We ran r²SCAN on TiVO₄ (space group I4̄m2, no. 119) and found that its volume is 11.1 Å³ per atom.